Simulation summary

When W segregated at the Σ7 (21-30)[0001] symmetric tilt grain boundary in hcp Ru (one solute per 0.61 nm² of GB, occupying the Ru site that is most compressed) is calculated with r2SCAN (remark: this method missed its lab check), the segregation energy ΔE_seg from a bulk Ru substitutional site (negative if bound) is -0.15 eV.

We ran r2SCAN on Zn at the coincidence interface of Ru(0001) with bcc Ta(110) (substituting on the most open Ru site, one solute atom per 0.76 nm², matched at 6:5 surface cells, rotated by 19.5°, Ta strained by 0.2% and -1.8%) (remark: not checked against measurements; an idealized interface, with no sites tried inside the Ta) and found that its segregation energy ΔE_seg from a bulk Ru substitutional site (negative if bound) is -0.41 eV.

When Cu at the coincidence boundary between Ru (0001) and TiN (001) (Γ = 1/1.01 atoms/nm², 16:11 interface supercell, twisted by 4.3°, TiN lattice strained 3.1% and -0.2%) is calculated with RPBE (remark: not checked against measurements; an idealized interface, with no sites tried inside the TiN), the minimum segregation energy over all sites, relative to a substitutional site in bulk Ru (negative if bound) is -1.21 eV.

We ran PBEsol on interfacial Si at coincident Ru(0001)/w-AlN(000-1) (N-terminated) (Γ = 1/0.76 atoms/nm², 4:3 interface supercell, twisted by 30°, AlN lattice strained 0.5% and 0.5%) (remark: not checked against measurements; an idealized interface, with no sites tried inside the AlN) and found that its minimum segregation energy over all sites, relative to a substitutional site in bulk Ru (negative if bound) is -0.76 eV.